Computed values

When ordered LiTa$_{0.5}$Nb$_{0.5}$O$_3$ (space group Pmm2, #25) is calculated with PBE, the hole conductivity effective mass (directional harmonic mean) is 1.662 mₑ.
When ordered NbS$_{1.5}$Se$_{0.5}$ (space group P3m1, #156) is calculated with GFN1-xTB (tight binding), the average DOS within approximately ±0.4 eV of the Fermi level is 1.021 states/eV per atom and the energy difference ΔE with respect to the P$\bar{6}$m2 arrangement having 15% dissimilar-atom pairs is 16.37 meV/atom.
We ran r²SCAN on Ti$_2$Fe$_4$SnC (space group P4/mmm, #123) ((100)-plane biaxial strain: -1.2%) and found that its electronic DOS g(E$_F$) is 0.049 states/eV per atom, its E(ε) − E(0) is 4.272 meV/atom and its direction-averaged in-plane stress σ$_{ip}$ (positive for tension) is -4.952 GPa.
We ran PBEsol on tetragonal HfO$_2$ (uniaxially strained by +2.4% along [001], zero transverse strain) and found that its avg. NN distance r$_{NN}$ is 2.059 Å, its shortest Hf nearest-neighbour distance is 2.059 Å and its longest Hf bond length in the first coordination shell is 2.059 Å.
We ran PET-MAD-S 1.6 (machine-learned potential) on Sb$_4$GaN$_5$ (space group R3m, #160) (remark: doubtful: it relaxed to a cell whose proportions differ from the given one's by over 8%) and found that its mean atomic volume is 20.2 Å3/atom.
When InGaAlP3 (space group Imm2) (+3% biaxial strain in the (001) plane) is calculated with MACE-MPA-0 (machine-learned potential), the E(ε) − E(0) is 13.04 meV/atom and the direction-averaged in-plane stress σ$_{ip}$ (positive for tension) is 2.947 GPa.
We ran PBEsol on W$_3$ReO$_{12}$ (space group Im$\bar{3}$m, #229) (remark: doubtful: it includes the strain energy of another functional's geometry) and found that its formation enthalpy is -2.05 eV/atom.
We ran PBE on In2Al2AsSb3 (space group Pmm2) (on the lattice of In2Al2PSb3) and found that its avg. NN distance r$_{NN}$ is 2.636 Å and its average of the 4 shortest interatomic distances from the As site is 2.602 Å.
We ran PBE+D2 on TiSiC$_2$ (space group P3m1, #156) ((0001)-plane biaxial strain: +0.75%) and found that its calculated direct band gap is 1.081 eV.
When AgAuSn6Bi2 (space group C2) is calculated with MACE-MPA-0 (machine-learned potential), the formation enthalpy is -0.01 eV/atom.
When ordered Sn$_{0.5}$Ge$_{0.5}$ (space group Fmmm, #69) (ε$_{biax}$ = +4.5% in the (001) plane, all other strains zero) is calculated with MACE-MPA-0 (machine-learned potential), the E(ε) − E(0) is 33.56 meV/atom and the direction-averaged in-plane stress σ$_{ip}$ (positive for tension) is 4.452 GPa.
We ran PBEsol on antiperovskite Ca$_3$SnO and found that its bulk modulus B is 60 GPa.